Calculated properties

LAK ΔSCF on r2SCAN geometries predicts that an In atom (with a share of the trapped electrons; neighbours O at 2.12, 2.32, 2.41, 2.41, 2.53 and 2.64 Å; nearest metal In at 2.87 Å; 2.83 Å from the defect) at interstitial H (charge -1; as a hydroxyl; nearest metals In at 2.5 Å, In at 2.5 Å, Zn at 2.5 Å, In at 2.8 Å and In at 3.0 Å) in amorphous multicomponent oxide with In, Ga and Zn cations in a mole ratio of 4:1:1 (remark: not checked against measurements; a learned potential made the glass; metals trap two of the electrons, and in HSE06 such forms are almost never as stable as charge +1; includes a lasting rearrangement of the glass; without the cell's charged background, about 0.2 eV higher per unit of positive charge) has an In 3d XPS binding energy shift vs. the mean over In atoms in the defect-free film of 0.12 eV.

optB86b-vdW on r2SCAN geometries gives Hf substituting for Nb (Hf_Nb) in NbAl₃ (niobium trialuminide) in I4/mmm (remark: not checked against measurements) a solution energy of Hf relative to bulk Hf and bulk Nb of 0.27 eV.

HSE06 ΔSCF on r2SCAN+rVV10 geometries predicts that an N atom (bonded to 2 C and Si, and to Si of the surface; one of 2 alike) of intact adsorbed SiMe2(NMe2)2 on clean β-Si₃N₄(0001) slab (adsorbed at a surface density of 0.67 × 10¹⁴ per cm²) (remark: its lab check passed, but had no case like this; the surface is metastable, as it has a lower form; at best metastable, as a reacted form is lower) has a BE(N 1s) relative to E_vac of the surface prior to adsorption (single-line experimental calibration) of 405.83 eV and a N 1s chemical shift referenced to the substrate's own N 1s line of 3.17 eV.

finite-field PBEsol predicts that those unreacted Si-H bonds that were held in place (6 per cell) around the step Si-H* + HfCp(NMe2)3 → Si-Hf(C5H5)(NMe2)2* + HNMe2 on H/Si(100)-(2×1) at 1 ML coverage (one H on each dimerized Si) (lateral cell size 1.2 nm²) (remark: not checked against measurements; each bond is taken as a local mode) has a sum of the infrared intensities of their stretching vibrations before the step, for light polarized along the surface normal of 82 km/mol.

transition-state theory on HSE06-D3(BJ)//r2SCAN+rVV10 with a ωB97M-V cluster correction gives the etch step (*O)2Si(OH)2 + H2O(g) → (*O)Si(OH)3 + *OH (H2O breaking the Si-O back bond; once the site has reacted with 1 H2O) on amorphous SiO₂ with a free OH density of 1.4 nm⁻² (surface Si with pre-reaction bonds to O of 1.61, 1.63, 1.63 and 1.64 Å, of which the 1.61 Å one breaks, lateral cell area 1.45 nm²) (remark: r2SCAN+rVV10 missed its lab check on barriers; one patch of a glass that a learned potential made; one site of one small amorphous model; the surface is metastable, as it has a lower form) a decadic logarithm of the barrier-crossing frequency per vacant site in s⁻¹ from the gas at 1 Torr and 250 °C of -8.1, a decadic logarithm of the barrier-crossing frequency per vacant site in s⁻¹ from the gas at 1 Torr and 600 °C of -4.2, a log10 of the elementary-step rate constant in s⁻¹ from the adsorbed state at T = 25 °C of -15.2, a log10 of the elementary-step rate constant in s⁻¹ from the adsorbed state at T = 250 °C of -3.6 and a log10 of the elementary-step rate constant in s⁻¹ from the adsorbed state at T = 600 °C of 2.5.

DFT-r2SCAN predicts that BP (F-43m) with Si replacing 1.56% of the P atoms (6.7×10²⁰ cm⁻³) (periodic dopants in charge state q = 0, undoped lattice parameters from r2SCAN) (remark: not checked against measurements) has a direction-averaged linear strain of the lattice at zero stress of 0.035 %, a solute lattice expansion coefficient (linear strain per solute number density) of 0.52 Å^3 and a calculated Eg(strained) − Eg(unstrained) for the dopant-induced lattice strain alone of 0.001 eV.

r2SCAN+rVV10 on rev-vdW-DF2 geometries predicts that an ordered monolayer of the alkyne C6H10 (R-C≡CH → RCC* + ½ H2, R = butyl) on bare Ir(111) substrate (molecular coverage 3.93 nm⁻², 1 per periodic cell) (remark: not checked against measurements) has a Φ_bare of 5.63 eV.

DFT-r2SCAN predicts that an O atom (bonded to 3 In and 1 Zn; to 3 In without the defect; 3.33 Å from the defect) at interstitial H (charge -1; as H on metal; nearest metals Zn at 1.6 Å, Ga at 1.7 Å, Ga at 3.2 Å, Ga at 3.5 Å and Zn at 3.6 Å) in amorphous multicomponent oxide with In, Ga and Zn cations in a mole ratio of 2:3:1 (remark: such values missed their lab check; a learned potential made the glass; usually not the lowest form at this charge) has a ¹⁷O quadrupolar coupling constant C_Q of 1.48 MHz and an asymmetry ηQ of the quadrupole coupling tensor of 0.60.

DD-r2SCAN predicts that Pb substituting for Zn (Pb_Zn) in sphalerite (zinc sulphide) (spin magnetic moments of 1 and 0 μB in charge states +1 and 0, respectively) has a trap level Et − Ev (+1/0) of 1.36 eV and a trap depth Ec − Et (+1/0) of 2.58 eV.

DFT-PBEsol gives the band of the Zn-O stretch of O bonded to Ga, In and Zn (mixed with the In-O stretch of O bonded to Ga, In and Zn; skeletal bend at Ga bonded to five O; one mode per cell) at the reacting site after the step O-H* + ZnEt2 → O-ZnEt* + C2H6 on amorphous InGaZnO₄ with 6.9 OH/nm² (lateral cell size 1.2 nm²) (remark: such values missed their lab check in r2SCAN+rVV10; one small patch, and a learned potential made the glass; the product may have lower forms) a harm. freq. of 677 cm⁻¹.

a mean-field microkinetic model on optB88-vdW//rev-vdW-DF2 (worse than guessing on published processes) predicts that plasma-free ALD of Ti₅Si₃ on Si/Ti-terminated Ti₅Si₃(0001) using Ti(CH₃CH(CH₃)O)4 followed by SiCl₄ and then H₂ (doses: 10 Pa for 2 s then 100 Pa for 10 s then 100 Pa for 10 s, with 5 s purges) (remark: this model missed its lab check; the model has no sink for the precursor's carbon, so any that stays limits growth; some by-products' volatility is assumed; no growth of Ti5Si3, with solid TiCl3 favoured; that may be false, as this functional puts deposition too far uphill) has a net growth per cycle (GPC) of Si at 100 °C of 0.00 atoms/nm², a net growth per cycle (GPC) of Ti at 100 °C of 0.00 atoms/nm², a net growth per cycle (GPC) of Si at 200 °C of -0.067 atoms/nm² and a net growth per cycle (GPC) of Ti at 200 °C of -0.11 atoms/nm².

r2SCAN on HSE06 geometries gives Cl on O's site next to interstitial H in monoclinic ZrO2 in P21/c (charge -1, spin 1/2, on the O site with 3 Zr at a mean 2.09 Å, about C1 symmetry, nucleus: O with 4 Zr at 2.12 to 2.27 Å, 2.12 Å from the atom with the most spin) a nuclear quadrupole coupling constant of ¹⁷O of -0.42 MHz and an integrated spin magnetization in the atom's Voronoi volume of 0.058 electrons.